Computed values

Task: estimate the r2SCAN result for Ca3Zn2In2 [Cmmm].
Answer: unscreened Drude plasma energy 5.52 eV, lowest principal unscreened plasma frequency 4.08 eV, ħω of the lowest plasmon 11.42 eV, −ε1/ε2 at 633 nm 1.1, total solar absorptance of an opaque surface 30 % and visible light transmittance of a 10 nm film 40 %

Q: What does r2SCAN give for SrMgIr2Si [P4/nmm, #129]?
A: The unscreened Drude plasma energy is 3.45 eV, the lowest principal unscreened plasma frequency is 2.58 eV, the ħω of the lowest plasmon is 15.31 eV, the total solar absorptance of an opaque surface is 46 %, the visible light transmittance of a 10 nm film is 23 % and the width of the hyperbolic region is 0.00 eV.